Computed values

amorphous SiO2 of low density, one Kr atom, at one cell's lowest site, centred 3.5 Å from the nearest atom of the undisturbed glass, closest contact Kr to O 3.50 Å, at rest by r2SCAN+rVV10 (remark: the glass is a bond-switching model) → highest harmonic eigenfrequency of the guest with the glass immobilised 40 1/cm, guest harm. vib. freq. (2nd highest, glass fixed) 20 1/cm, 3rd highest harmonic normal-mode frequency of the gas species with the glass network fixed 20 1/cm